First-principles data

Calculations on the (Re_Mo–Se_S) defect complex in 2H-MoS₂ (P6₃/mmc) (2H polytype, at the measured lattice, charge +1, atom: Se with 1 Re at 2.50 Å, 2 Mo at 2.52 Å and 7 S at 3.16 to 3.22 Å, part of the defect) with r²SCAN yield a QTAIM atomic charge of Se in the ground state of -0.32 e.